formula, system, method, remark, result
"Au(111) surface carrying 20.6 adsorbed chlorine atoms per nm², with no termination before adsorption", "reaction HCl(g) → Cl(surface) + 1/2 H2(g), periodic surface cell, 0.87 nm² in area", r2SCAN+rVV10, "this method missed its lab check; a lower structure may exist; a rebuilt layer, which a real surface needn't reach", "avg. reaction energy, zero to current coverage 0.21 eV"
amorphous In-Ga-Zn oxide (In:Ga:Zn = 1:3:2), "O atom (bonded to 1 In and 3 Ga; to 1 In and 2 Ga without the defect; 3.40 Å from the defect) at an O vacancy (charge 0; the missing O was bonded to 3 Ga; nearest metals Ga at 1.6 Å, Ga at 2.5 Å, Zn at 2.6 Å, Ga at 2.6 Å and Ga at 3.3 Å)", DFT-r2SCAN, such values missed their lab check; a learned potential made the glass, nuclear quadrupole coupling constant C_Q of ¹⁷O 2.19 MHz; asymmetry parameter of the nuclear quadrupole interaction 0.49